{"formula": "Ir(111) with a quarter monolayer of O adsorbed at fcc hollows in a (2×2) pattern", "case": "surface O atom (bonded to Ir, and to Ti of the adsorbate; 0.8 Å above the adsorbate-free surface's top heavy atom) beside intact adsorbed TiI4, coverage 0.98 × 10¹⁴ cm⁻²", "xc": "r2SCAN+rVV10", "remark": "at best metastable, as a reacted form is lower; a bond of the surface opens", "O–Ir bond length [Å]": 2.02, "bond length between surface O and adsorbate Ti [Å]": 1.73}